DFT results

aqueous [GeF4]²⁻, seesaw, singlet by B3LYP-D4/C-PCM with no outer waters => shortest Ge–F bond length 1.898 Å, greatest distance from Ge to a bonded F atom 2.109 Å